{"compound": "La-doped tetragonal (P42/nmc) Hf0.5Zr0.5O2 with La on 6.25% of cation sites and compensating vacancies on 1.56% of O sites", "system": "clamped to the polar phase's (001) plane at -2% biaxial strain, in its own lowest orientation, one quasi-random Hf15Zr15La2O63 cell", "method": "r2SCAN meta-GGA", "remark": "the same calculation in r2SCAN+rVV10 missed its lab check", "energy relative to the polar Pca21 film [meV per formula unit]": 22.6}
{"compound": "TaCl5 on clean anatase TiO2(101)", "system": "coverage 0.86 per nm², intact", "method": "r²SCAN+rVV10", "net Bader charge on the adsorbate [e]": -0.11, "vacuum level shift on adsorption [eV]": 0.73}